DFT results

According to r²SCAN, orthorhombic Rh6 Sc5 Sn1 (Cmmm, No. 65) has a width of the hyperbolic frequency range of 0.00 eV and an average interband dielectric loss factor ε″ over the 800–2500 nm band of 37.